* GaN<sub>5</sub>O<sub>14</sub> in #82: HSE06@PBE theoretical energy band gap 3.93 eV
* Ni<sub>2</sub>Ru<sub>3</sub> in #71: WC D(E) averaged from about 0.2 eV below to about 0.2 eV above E<sub>F</sub> 1.403 states/eV per atom